We ran DFT-HSE06 on PdNiGe (P4/nmm) (+1.5% biaxial strain in the (110) plane) (remark: without LO-TO splitting) and found that its highest zone-center phonon frequency is 301 cm⁻¹.